Within DFT (r2SCAN), F6 Fe1 K2 Rb1 [Fm3̄m, cubic] (start: r²SCAN) is found to have a r²SCAN bandgap before the G₀W₀ correction of 2.72 eV.
Cr1 O3 V1 [R3c, rhombohedral] (start: r²SCAN) was studied in DFT (r2SCAN), where its r²SCAN bandgap before the G₀W₀ correction equals 0.90 eV.
Co1 Mn1 O3 [R3̄, rhombohedral] (start: r²SCAN) was studied in DFT (r2SCAN), where its r²SCAN bandgap before the G₀W₀ correction equals 0.60 eV.
Within DFT (r2SCAN), α-FeF₃ (start: r²SCAN) is found to have a r²SCAN bandgap before the G₀W₀ correction of 2.97 eV.
MnSO4 [Cmcm] (start: r²SCAN) was studied in DFT (r2SCAN), where its r²SCAN bandgap before the G₀W₀ correction equals 3.75 eV.
rutile FeF2 [P42/mnm] (start: r²SCAN) was studied in DFT (r2SCAN), where its r²SCAN bandgap before the G₀W₀ correction equals 1.27 eV.
Within DFT (r2SCAN), calcite-type MnCO₃ is found to have a r²SCAN bandgap before the G₀W₀ correction of 3.50 eV.
Within DFT (r2SCAN), F4 V1 [P2₁/c, monoclinic] (start: r²SCAN) is found to have a r²SCAN bandgap before the G₀W₀ correction of 1.57 eV.
Ag1 Co1 F3 [R3̄c, rhombohedral] (start: r²SCAN) was studied in DFT (r2SCAN), where its r²SCAN bandgap before the G₀W₀ correction equals 0.95 eV.
F6 Fe1 K2 Mn1 [Immm, orthorhombic] (start: r²SCAN) was studied in DFT (r2SCAN), where its r²SCAN bandgap before the G₀W₀ correction equals 1.18 eV.
Within DFT (r2SCAN), C2 Cu1 Mn1 O6 [P1̄, triclinic] (start: r²SCAN) is found to have a r²SCAN bandgap before the G₀W₀ correction of 0.54 eV.
Within DFT (r2SCAN), Ag1 F3 Mn1 [R3̄c, rhombohedral] (start: r²SCAN) is found to have a r²SCAN bandgap before the G₀W₀ correction of 0.88 eV.
Cl1 Co1 [Fm3̄m, cubic] (start: r²SCAN) was studied in DFT (r2SCAN), where its r²SCAN bandgap before the G₀W₀ correction equals 1.24 eV.
Within DFT (r2SCAN), LiGaCr4O8 [F-43m] is found to have a r²SCAN bandgap before the G₀W₀ correction of 2.48 eV.
infinite-layer SrFeO2 [P4/mmm] (start: r²SCAN) was studied in DFT (r2SCAN), where its r²SCAN bandgap before the G₀W₀ correction equals 0.52 eV.
rock-salt MnO was studied in DFT (r2SCAN), where its r²SCAN bandgap before the G₀W₀ correction equals 1.64 eV.
Within DFT (r2SCAN), tavorite LiFe(SO₄)F [P1̄, triclinic] (start: r²SCAN) is found to have a r²SCAN bandgap before the G₀W₀ correction of 1.18 eV.
Ruddlesden-Popper Sr₂MnO₄ (start: r²SCAN) was studied in DFT (r2SCAN), where its r²SCAN bandgap before the G₀W₀ correction equals 1.11 eV.
Within DFT (r2SCAN), MnB2O4 [I-4] (start: r²SCAN) is found to have a r²SCAN bandgap before the G₀W₀ correction of 3.57 eV.